DFT results

Crystal	Symmetry	Theory	Result
Y4MgS2	Cmcm	r2SCAN+rVV10	elastic modulus c44 21.8 GPa; elastic modulus c55 42.6 GPa; elastic modulus c66 65.1 GPa
triclinic SrAg2ZnF8	P-1	r2SCAN meta-GGA	elastic modulus c44 24.6 GPa; elastic modulus c55 27.8 GPa; elastic modulus c66 43.4 GPa; elastic modulus c14 -1.9 GPa; elastic modulus c15 -7.0 GPa; elastic modulus c16 -6.8 GPa